DFT results

1. hydroxylated α-Al2O3(1-102), with 4.1 terminal OH and 4.1 bridging OH per nm², after adsorbing 1.6 HCl per nm², reaction HCl(g) → HCl(surface, split or whole), 1.22 nm² cell: r²SCAN+rVV10 (remark: not checked against measurements; the starting surface has a lower form) coverage-averaged reaction energy, 0 → this coverage -2.33 eV, incremental reaction energy, averaged from 0.8 per nm² up to this coverage -2.32 eV
2. I adsorbed on clean Si(100)-p(2×2) with tilted dimers, 10.2 atoms/nm², reaction I(g) → I(surface), 1.18 nm² cell: rev-vdW-DF2//r²SCAN+rVV10 (remark: r2SCAN+rVV10 missed its lab check on metals; a rebuilt layer, which a real surface needn't reach) coverage-averaged reaction energy, 0 → this coverage -2.31 eV
3. initially bare α-quartz SiO2(0001), closed by siloxane bridges, after replacing 7.0 O per nm² by S, reaction O(surface) + H2S(g) → S(surface) + H2O(g), 1.44 nm² cell: RPBE//r²SCAN+rVV10 (remark: not checked against measurements) coverage-averaged reaction energy, 0 → this coverage 1.06 eV, incremental reaction energy, averaged from 4.9 per nm² up to this coverage 1.21 eV
4. initially clean Au(111) after adsorption of 4.6 Cl atoms per nm², reaction 1/2 Cl2(g) → Cl(surface), 0.87 nm² cell: r²SCAN+rVV10 (remark: this method missed its lab check) coverage-averaged reaction energy, 0 → this coverage -1.29 eV, incremental reaction energy, averaged from 3.4 per nm² up to this coverage -1.24 eV
5. (10-10) surface of GaN, capped with one OH per top-layer Ga and one H per top-layer N, in which 4.1 OH per nm² have been replaced by Cl, reaction OH(surface) + 1/2 Cl2(g) → Cl(surface) + 1/2 O2(g) + 1/2 H2(g), 0.99 nm² cell: RPBE//r²SCAN+rVV10 (remark: not checked against measurements) coverage-averaged reaction energy, 0 → this coverage 1.06 eV
6. (10-10)-oriented β-phase Si3N4 with 3 Br in place of each of 0.8 N atoms per nm² of its originally bare surface, reaction N(surface) + 3 HBr(g) → 3 Br(surface) + NH3(g), 1.32 nm² cell: rev-vdW-DF2//r²SCAN+rVV10 (remark: not checked against measurements; a rebuilt layer, which a real surface needn't reach) coverage-averaged reaction energy, 0 → this coverage -7.05 eV
7. 6.5 HF nm⁻² on initially bare Si0.5Ge0.5(100) with p(2×2) buckled dimers, reaction HF(g) → HF(surface, split or whole), 1.23 nm² cell: RPA@PBEsol//r²SCAN+rVV10 (remark: r2SCAN+rVV10 missed its lab check on metals; a rebuilt layer, which a real surface needn't reach; one random arrangement of the alloy) coverage-averaged reaction energy, 0 → this coverage -2.04 eV
8. Ge(111) whose top Ge atoms each carry one H, after 1.6 O per nm² have adsorbed, reaction O(g) → O(surface), 1.25 nm² cell: rev-vdW-DF2//r²SCAN+rVV10 (remark: r2SCAN+rVV10 missed its lab check on metals) coverage-averaged reaction energy, 0 → this coverage -5.60 eV
9. 4H-SiC(000-1):H (one H per top C atom) following adsorption of 4.1 HF per square nanometre, reaction HF(g) → HF(surface, split or whole), 0.98 nm² cell: RPBE//r²SCAN+rVV10 (remark: r2SCAN+rVV10 missed its lab check on metals; a rebuilt layer, which a real surface needn't reach; on the hexagonally stacked one of this polytype's two terraces) coverage-averaged reaction energy, 0 → this coverage -0.78 eV, incremental reaction energy, averaged from 3.1 per nm² up to this coverage -0.52 eV
10. HF-dosed hydroxylated m-ZrO2(001), 7.5 bridging OH/nm² before dosing and 1.9 HF/nm² adsorbed, reaction HF(g) → HF(surface, split or whole), 1.07 nm² cell: r²SCAN+rVV10 (remark: not checked against measurements) coverage-averaged reaction energy, 0 → this coverage -1.64 eV, incremental reaction energy, averaged from 0.9 per nm² up to this coverage -1.73 eV
11. initially clean Ir(100) after adsorption of 6.8 F atoms per nm², reaction 1/2 F2(g) → F(surface), 1.18 nm² cell: RPBE//r²SCAN+rVV10 (remark: r2SCAN+rVV10 missed its lab check) coverage-averaged reaction energy, 0 → this coverage -2.31 eV, incremental reaction energy, averaged from 3.4 per nm² up to this coverage -2.25 eV
12. Br/GaAs(110) with 11.8 Br atoms nm⁻² adsorbed on the originally clean surface, reaction HBr(g) → Br(surface) + 1/2 H2(g), 1.35 nm² cell: r²SCAN+rVV10 (remark: this method missed its lab check on metals; a rebuilt layer, which a real surface needn't reach) coverage-averaged reaction energy, 0 → this coverage -0.87 eV